Crystal  Symmetry  Functional  Remark  Highest phonon wavenumber at q = 0 (without LO–TO splitting) [1/cm]
La3In4Ge2  No. 12  MACE-MPA-0 (machine-learned potential)  without LO-TO splitting  175